First-principles data

second transition state in the aqueous cleavage of the Si-Si bond of SiH-Si at a corner of a ten-atom cage cut from silicon and capped with H, as on a (111) face (a cluster model of silicon) by water, 3 further explicit waters, in pure water, associative path; at this point: Si-Si breaks by ωB97M-V/SMD//B3LYP-D4 → Si-Si Wiberg bond order (bond to the leaving group) 0.56, intrinsic atomic orbital charge on the central Si 0.53 e, intrinsic atomic orbital charge on the leaving Si -0.09 e
first intermediate in the aqueous cleavage of the Si-Si bond of Si(OSiH3)(SiH3)(OH)-SiH3 (a cluster model of silicon with oxygen) by OH⁻, 3 further explicit waters, etchant at 1 mol/L, associative path; at this point: adduct by ωB97M-V/SMD//B3LYP-D4 → Si-Si Wiberg bond order (bond to the leaving group) 0.90, intrinsic atomic orbital charge on the central Si 1.12 e, intrinsic atomic orbital charge on the leaving Si 0.28 e
intermediate in the aqueous cleavage of the Si-Si bond of SiH(SiH3)2-SiH3 (a cluster model of silicon) by water, 3 further explicit waters, in pure water, direct path with no adduct; at this point: with the bond broken and a new group on the center by ωB97M-V/SMD//B3LYP-D4 → Si-Si Wiberg bond order (bond to the leaving group) 0.03, intrinsic atomic orbital charge on the central Si 0.65 e, intrinsic atomic orbital charge on the leaving Si -0.21 e, Si-O Wiberg bond order (new bond) 0.72
the second transition state in the aqueous cleavage of the Si-Si bond of SiH(GeH3)(SiH3)-SiH3 (a cluster model of SiGe) by OH⁻, 3 further explicit waters, etchant at 1 mol/L, associative path; at this point: Si-Si breaks by ωB97M-V/SMD//B3LYP-D4 → Si-Si Wiberg bond order (bond to the leaving group) 0.33, intrinsic atomic orbital charge on the central Si 0.59 e, intrinsic atomic orbital charge on the leaving Si -0.15 e
second transition state in the aqueous cleavage of the Si-Si bond of Si(SiH3)F2-SiH3 (a cluster model of silicon) by HF, 6 further explicit waters, etchant at 1 mol/L, associative path; at this point: Si-Si breaks by ωB97M-V/SMD//B3LYP-D4 → Si-Si Wiberg bond order (bond to the leaving group) 0.17, intrinsic atomic orbital charge on the central Si 1.60 e, intrinsic atomic orbital charge on the leaving Si -0.27 e
second transition state in the aqueous oxidation of the Si-Si bond of SiH(OH)-Si on an edge of a ten-atom cage cut from silicon and capped with H, as on a (100) face (a cluster model of silicon) by H2O2, 3 further explicit waters, etchant at 1 mol/L, multistep oxidation; at this point: H transfer by ωB97M-V/SMD//B3LYP-D4 → Si-Si Wiberg bond order (bond to the leaving group) 0.91, intrinsic atomic orbital charge on the central Si 0.81 e, intrinsic atomic orbital charge on the leaving Si -0.01 e
second transition state in the aqueous cleavage of the Si-Si bond of Si(OH)3-SiH3 (a cluster model of silicon) by OH⁻, 1 further explicit water, etchant at 1 mol/L, associative path; at this point: Si-Si breaks by ωB97M-V/SMD//B3LYP-D4 → Si-Si Wiberg bond order (bond to the leaving group) 0.41, intrinsic atomic orbital charge on the central Si 1.77 e, intrinsic atomic orbital charge on the leaving Si -0.16 e
the first transition state in the aqueous cleavage of the Si-Si bond of SiH2(OH)-SiH3 (a cluster model of silicon) by HF2⁻, 3 further explicit waters, etchant at 1 mol/L, associative path; at this point: Si-F forms by ωB97M-V/SMD//B3LYP-D4 → Si-Si Wiberg bond order (bond to the leaving group) 0.96, intrinsic atomic orbital charge on the central Si 0.89 e, intrinsic atomic orbital charge on the leaving Si 0.35 e, Si-F Wiberg bond order (forming bond) 0.16
first transition state in the aqueous cleavage of the Si-Si bond of SiH2-SiH2 in the ring SiH2(SiH2)3 (a cluster model of amorphous silicon) by water, 3 further explicit waters, in pure water, direct path with no adduct; at this point: Si-O forms, Si-Si breaks and H transfer by ωB97M-V/SMD//B3LYP-D4 → Si-Si Wiberg bond order (bond to the leaving group) 0.11, intrinsic atomic orbital charge on the central Si 0.77 e, intrinsic atomic orbital charge on the leaving Si -0.37 e, Si-O Wiberg bond order (forming bond) 0.58
second transition state in the aqueous cleavage of the Si-Si bond of SiH2(OH)-Si(SiH3)3 (a cluster model of silicon) by HF, 3 further explicit waters, etchant at 1 mol/L, associative path; at this point: Si-Si breaks by ωB97M-V/SMD//B3LYP-D4 (remark: the vibrations don't confirm a saddle) → Si-Si Wiberg bond order (bond to the leaving group) 0.19, intrinsic atomic orbital charge on the central Si 1.38 e, intrinsic atomic orbital charge on the leaving Si -0.51 e
the third transition state in the aqueous oxidation of the Si-Si bond of Si(OH)3-SiH3 (a cluster model of silicon) by H2O2, 2 further explicit waters, etchant at 1 mol/L, multistep oxidation; at this point: Si-O forms, Si-Si breaks, O-O breaks and H transfer by ωB97M-V/SMD//B3LYP-D4 → Si-Si Wiberg bond order (bond to the leaving group) 0.64, intrinsic atomic orbital charge on the central Si 1.63 e, intrinsic atomic orbital charge on the leaving Si 0.30 e
first intermediate in the aqueous cleavage of the Si-Si bond of Si(OH)3-SiH3 (a cluster model of silicon) by OH⁻, 1 further explicit water, etchant at 1 mol/L, associative path; at this point: adduct by ωB97M-V/SMD//B3LYP-D4 → Si-Si Wiberg bond order (bond to the leaving group) 0.83, intrinsic atomic orbital charge on the central Si 1.55 e, intrinsic atomic orbital charge on the leaving Si 0.21 e
the second intermediate in the aqueous cleavage of the Si-Si bond of Si(NH2)3-SiH3 (a cluster model of silicon-rich nitride) by HF, 3 further explicit waters, etchant at 1 mol/L, associative path; at this point: adduct by ωB97M-V/SMD//B3LYP-D4 → Si-Si Wiberg bond order (bond to the leaving group) 0.88, intrinsic atomic orbital charge on the central Si 1.40 e, intrinsic atomic orbital charge on the leaving Si 0.26 e, Si-O Wiberg bond order (new bond) 0.49
intermediate in the aqueous oxidation of the Si-Si bond of Si(OSiH3)2(SiH3)-SiH3 (a cluster model of silicon under its native oxide) by H2O2, 3 further explicit waters, etchant at 1 mol/L, multistep oxidation; at this point: adduct by ωB97M-V/SMD//B3LYP-D4 → Si-Si Wiberg bond order (bond to the leaving group) 0.90, intrinsic atomic orbital charge on the central Si 1.06 e, intrinsic atomic orbital charge on the leaving Si 0.32 e
first transition state in the aqueous oxidation of the Si-Si bond of Si(SiH3)(OH)2-SiH3 (a cluster model of silicon) by peracetic acid with HF, 3 further explicit waters, etchant at 1 mol/L, its parts already together, multistep oxidation; at this point: Si-O forms and H transfer by ωB97M-V/SMD//B3LYP-D4 → Si-Si Wiberg bond order (bond to the leaving group) 0.91, intrinsic atomic orbital charge on the central Si 1.06 e, intrinsic atomic orbital charge on the leaving Si 0.32 e, Si-O Wiberg bond order (forming bond) 0.23
intermediate in the aqueous oxidation of the Si-Si bond of Si(OH)2F-SiH3 (a cluster model of silicon) by HO2⁻, 3 further explicit waters, etchant at 1 mol/L, multistep oxidation; at this point: adduct by ωB97M-V/SMD//B3LYP-D4 → Si-Si Wiberg bond order (bond to the leaving group) 0.84, intrinsic atomic orbital charge on the central Si 1.57 e, intrinsic atomic orbital charge on the leaving Si 0.26 e
the first transition state in the aqueous cleavage of the Si-Si bond of SiH(SiH3)F-SiH3 (a cluster model of silicon) by water, 3 further explicit waters, in pure water, associative path; at this point: Si-O forms and 2 H transfers by ωB97M-V/SMD//B3LYP-D4 → Si-Si Wiberg bond order (bond to the leaving group) 0.95, intrinsic atomic orbital charge on the central Si 0.73 e, intrinsic atomic orbital charge on the leaving Si 0.32 e, Si-O Wiberg bond order (forming bond) 0.51
first intermediate in the aqueous cleavage of the Si-Si bond of Si(SiH3)2(OH)-SiH3 (a cluster model of silicon) by HF, 1 further explicit water, etchant at 1 mol/L, associative path; at this point: adduct by ωB97M-V/SMD//B3LYP-D4 → Si-Si Wiberg bond order (bond to the leaving group) 0.85, intrinsic atomic orbital charge on the central Si 0.72 e, intrinsic atomic orbital charge on the leaving Si 0.20 e, Si-F Wiberg bond order (new bond) 0.41
the first intermediate in the aqueous oxidation of the Si-Si bond of Si(GeH3)(SiH3)(OH)-SiH3 (a cluster model of SiGe) by peracetic acid, 3 further explicit waters, etchant at 1 mol/L, multistep oxidation; at this point: adduct by ωB97M-V/SMD//B3LYP-D4 → Si-Si Wiberg bond order (bond to the leaving group) 0.91, intrinsic atomic orbital charge on the central Si 0.72 e, intrinsic atomic orbital charge on the leaving Si 0.32 e
the intermediate in the aqueous cleavage of the Si-Si bond of Si(SiH3)F2-SiH3 (a cluster model of silicon) by OH⁻ with N(CH3)4⁺, 3 further explicit waters, etchant at 1 mol/L, its parts already together, associative path; at this point: adduct by ωB97M-V/SMD//B3LYP-D4 → Si-Si Wiberg bond order (bond to the leaving group) 0.90, intrinsic atomic orbital charge on the central Si 1.19 e, intrinsic atomic orbital charge on the leaving Si 0.27 e, Si-O Wiberg bond order (new bond) 0.73
intermediate in the aqueous oxidation of the Si-Si bond of Si(OH)3-SiH3 (a cluster model of silicon) by H2O2, no further explicit waters, etchant at 1 mol/L, multistep oxidation; at this point: adduct by ωB97M-V/SMD//B3LYP-D4 → Si-Si Wiberg bond order (bond to the leaving group) 0.83, intrinsic atomic orbital charge on the central Si 1.53 e, intrinsic atomic orbital charge on the leaving Si 0.28 e
intermediate in the aqueous oxidation of the Si-Si bond of Si(OH)2-Si on an edge of a ten-atom cage cut from silicon and capped with H, as on a (100) face (a cluster model of silicon) by HO2⁻, 3 further explicit waters, etchant at 1 mol/L, multistep oxidation; at this point: adduct by ωB97M-V/SMD//B3LYP-D4 → Si-Si Wiberg bond order (bond to the leaving group) 0.82, intrinsic atomic orbital charge on the central Si 1.16 e, intrinsic atomic orbital charge on the leaving Si -0.04 e
the first transition state in the aqueous oxidation of the Si-Si bond of Si(SiH3)(OH)2-SiH3 (a cluster model of silicon) by H2O2, 3 further explicit waters, etchant at 1 mol/L, multistep oxidation; at this point: Si-O forms and H transfer by ωB97M-V/SMD//B3LYP-D4 → Si-Si Wiberg bond order (bond to the leaving group) 0.91, intrinsic atomic orbital charge on the central Si 1.08 e, intrinsic atomic orbital charge on the leaving Si 0.31 e, Si-O Wiberg bond order (forming bond) 0.36
first intermediate in the aqueous cleavage of the Si-Si bond of SiH-Si under the dimer of a nine-atom cage cut from Si(100) and capped with H (a cluster model of silicon) by OH⁻, 3 further explicit waters, etchant at 1 mol/L, associative path; at this point: adduct by ωB97M-V/SMD//B3LYP-D4 → Si-Si Wiberg bond order (bond to the leaving group) 0.95, intrinsic atomic orbital charge on the central Si 0.43 e, intrinsic atomic orbital charge on the leaving Si 0.19 e, Si-O Wiberg bond order (new bond) 0.39
third intermediate in the aqueous oxidation of the Si-Si bond of SiF3-SiH3 (a cluster model of silicon) by HO2⁻, 3 further explicit waters, etchant at 1 mol/L, multistep oxidation; at this point: adduct by ωB97M-V/SMD//B3LYP-D4 → Si-Si Wiberg bond order (bond to the leaving group) 0.81, intrinsic atomic orbital charge on the central Si 1.63 e, intrinsic atomic orbital charge on the leaving Si 0.24 e
the first intermediate in the aqueous oxidation of the Si-Si bond of SiH2(OH)-SiH2CH3 (a cluster model of carbon-doped silicon) by peracetic acid, 3 further explicit waters, etchant at 1 mol/L, multistep oxidation; at this point: adduct by ωB97M-V/SMD//B3LYP-D4 → Si-Si Wiberg bond order (bond to the leaving group) 0.95, intrinsic atomic orbital charge on the central Si 0.83 e, intrinsic atomic orbital charge on the leaving Si 0.57 e
first transition state in the aqueous cleavage of the Si-Si bond of SiH2(OH)-Si(SiH3)2GeH3 (a cluster model of SiGe) by OH⁻, 3 further explicit waters, etchant at 1 mol/L, associative path; at this point: Si-O forms by ωB97M-V/SMD//B3LYP-D4 → Si-Si Wiberg bond order (bond to the leaving group) 0.93, intrinsic atomic orbital charge on the central Si 0.90 e, intrinsic atomic orbital charge on the leaving Si -0.17 e, Si-O Wiberg bond order (forming bond) 0.16
first transition state in the aqueous cleavage of the Si-Si bond of Si(SiH3)F2-SiH3 (a cluster model of silicon) by HF, 3 further explicit waters, etchant at 1 mol/L, associative path; at this point: Si-F forms and H transfer by ωB97M-V/SMD//B3LYP-D4 → Si-Si Wiberg bond order (bond to the leaving group) 0.94, intrinsic atomic orbital charge on the central Si 1.15 e, intrinsic atomic orbital charge on the leaving Si 0.37 e, Si-F Wiberg bond order (forming bond) 0.11
second transition state in the aqueous cleavage of the Si-Si bond of Si(OH)F2-SiH3 (a cluster model of silicon) by HF2⁻, 3 further explicit waters, etchant at 1 mol/L, associative path; at this point: Si-F forms and 3 H transfers by ωB97M-V/SMD//B3LYP-D4 → Si-Si Wiberg bond order (bond to the leaving group) 0.85, intrinsic atomic orbital charge on the central Si 1.63 e, intrinsic atomic orbital charge on the leaving Si 0.26 e, Si-F Wiberg bond order (forming bond) 0.21
second transition state in the aqueous cleavage of the Si-Si bond of SiH2(OH)-SiH2PH2 (a cluster model of phosphorus-doped silicon) by F⁻, 3 further explicit waters, etchant at 1 mol/L, associative path; at this point: Si-Si breaks by ωB97M-V/SMD//B3LYP-D4 → Si-Si Wiberg bond order (bond to the leaving group) 0.31, intrinsic atomic orbital charge on the central Si 1.33 e, intrinsic atomic orbital charge on the leaving Si -0.13 e
second transition state in the aqueous oxidation of the Si-Si bond of SiH(OH)-SiH2 in the ring SiH(OH)(SiH2)3 (a cluster model of amorphous silicon) by peracetic acid, 3 further explicit waters, etchant at 1 mol/L, multistep oxidation; at this point: Si-O forms, Si-Si breaks and O-O breaks by ωB97M-V/SMD//B3LYP-D4 → Si-Si Wiberg bond order (bond to the leaving group) 0.81, intrinsic atomic orbital charge on the central Si 0.84 e, intrinsic atomic orbital charge on the leaving Si 0.15 e
first intermediate in the aqueous cleavage of the Si-Si bond of Si(OH)2-Si on an edge of a ten-atom cage cut from silicon and capped with H, as on a (100) face (a cluster model of silicon) by OH⁻, 3 further explicit waters, etchant at 1 mol/L, associative path; at this point: adduct by ωB97M-V/SMD//B3LYP-D4 → Si-Si Wiberg bond order (bond to the leaving group) 0.82, intrinsic atomic orbital charge on the central Si 1.29 e, intrinsic atomic orbital charge on the leaving Si -0.09 e